r2SCAN on HSE06 geometries predicts that the Al_Hf–W_Hf center in m-hafnium dioxide (charge -2, spin 3/2, about C1 symmetry, nucleus: O with 3 Hf at 2.07 to 2.12 Å, 2.8 Å from the atom with the most spin) has a C_Q(¹⁷O) of 1.83 MHz and an integrated spin magnetization in the atom's Voronoi volume of 0.051 electrons. rev-vdW-DF2//r2SCAN+rVV10 predicts that the reaction O-V(NEtMe)3* → O-V(NEtMe)(NMeCHMe)* + HNEtMe (hydrogen transfer between ligands; following O-H* + V(NEtMe)4 → O-V(NEtMe)3* + HNEtMe; the grafted V is bonded to one O of the surface) on hydroxylated α-cristobalite SiO2(101) with 4.9 single silanols per nm² (lateral cell area of 1.63 nm²) (remark: not checked against measurements) has an activation barrier of 1.66 eV, a reverse barrier from the adsorbed products of 0.79 eV and an overall energy barrier including desorption (largest rise from any state to a later one) of 1.75 eV.